substrate-free Hf₀.₅Zr₀.₅O₂ film 2 cation layers thick, cut parallel to the (110) plane of the tetragonal P42/nmc crystal, Miller indices for a 3.6 × 3.6 × 5.2 Å cell, alternating Hf and Zr planes, relaxed in-plane lattice, areas of the as-cut cell, unpassivated / HSE06 on r2SCAN+rVV10 geometries (remark: not checked against measurements; the film left that phase as it relaxed, and what it became depends on the search) / slab energy in excess of the bulk crystal divided by the total area of both surfaces 0.573 J/m^2 / relative energy with the bulk monoclinic (P21/c) phase set to zero 593.6 meV per cation / vacuum-level difference ΔE_vac between the two sides (absolute value) 0.00 eV